PBEsol predicts that Fe15Co (Pm-3m, No. 221) (uniaxial strain ∥ [001]: -1%) has a magnetic moment of 2.2 μB per atom.

PBE+U gives CuVP2O8 (P2_1/m, No. 11) a magnetic moment of 0.0 μB per atom.

LDA gives MoFeB2 (I4_1md, No. 109) a magnetic moment of 0.4 μB per atom.

LDA predicts that ReNbTe4 (P3m1, No. 156) (pressure: 1.5 GPa) has a magnetic moment of 0.1 μB per atom.

PBEsol predicts that Pd2Co7Sn3 (P3m1, No. 156) has a magnetic moment of 0.8 μB per atom.

PBEsol gives HfWTi2O8 (Cmmm) a magnetic moment of 0.1 μB per atom.

PBEsol predicts that MnFe5 (P-3m1, No. 164) (under biaxial strain of +0.75% in the (0001) plane) has a magnetic moment of 1.9 μB per atom.

PBEsol predicts that Mn2FePtPd4 (Pmm2, No. 25) (remark: not the ground state) has a magnetic moment of 1.5 μB per atom.